Calculated properties

We ran HSE06 on IrPt5Cu4 (space group P4/mmm) and found that its theoretical energy gap is 0.0 eV.

When C$_7$H$_3$IN$_4$ (space group P2$_1$) (under 1.5 GPa) is calculated with HISS, the theoretical energy gap is 3.5 eV.

When chalcostibite copper antimony disulfide is calculated with M06-2X, the theoretical energy gap is 4.3 eV. In experiments on it, the band gap is 1.5 eV (direct, p-type).

We ran HSE06 on MgGaAlS3Se (space group Cc) and found that its theoretical energy gap is 2.4 eV.

When Sr$_3$MoSe$_6$ (space group C2/m) is calculated with HSEsol (remark: doubtful: a missing or small moment may come from starting with too little spin, or none), the theoretical energy gap is 0.0 eV.

When AuInSTe (space group R3m) is calculated with HSE06, the theoretical energy gap is 0.0 eV.

When Ta$_5$VRhNi (space group P1) (P1-ordered, unlike-pair fraction 58%) is calculated with HISS, the theoretical energy gap is 0.0 eV.

When Hf$_4$Ru$_8$SnGe$_3$ (space group Pm$\bar{3}$m) is calculated with PBEsol, the theoretical energy gap is 0.0 eV.